Calculated properties

Co4Ni5In (space group P4/mmm); GGA-PBEsol; formation energy: 0.12 eV/atom
rhombohedral tungsten diboride (space group R-3m); HSE (remark: doubtful: it includes the strain energy of another functional's geometry); formation energy: -0.34 eV/atom
rhombohedral Pd1 Ru6 (space group R-3m); PET-OMAD-S (machine-learned potential); formation energy: 0.13 eV/atom
trigonal Hf1 Mo2 Se2 Te4 (space group P3m1); PET-OMAD-S (machine-learned potential) (remark: doubtful: it includes the strain energy of another functional's geometry); formation energy: -0.56 eV/atom
In2Ru (space group P4/mmm); OFR2 (remark: doubtful: it includes the strain energy of another functional's geometry); formation energy: -0.12 eV/atom
hexagonal C1 Fe2 Ga1 (space group P6_3/mmc); MS1 (remark: not the ground state); formation energy: 0.07 eV/atom
trigonal Bi2 P2 Ti3 Zr1 (space group P3m1); PET-MAD-S 1.6 (machine-learned potential); formation energy: -0.94 eV/atom
monoclinic In1 Te1 Tl1 (space group C2/m); PET-MAD-S 1.6 (machine-learned potential); formation energy: -0.34 eV/atom
tetragonal S1 Sb2 Sr4 (space group I4/mmm); LDA; formation energy: -1.33 eV/atom
trigonal Hf1 Se7 Sn4 Te3 (space group P3m1); rev-vdW-DF2; formation energy: -0.44 eV/atom
CS2 (space group R-3c); rVV10; formation energy: 0.14 eV/atom
η-Cu2In; LAK (remark: doubtful: it includes the strain energy of another functional's geometry); formation energy: 0.10 eV/atom [lab value: formation enthalpy = -24 kJ/mol, or -0.0829 eV/atom (η)]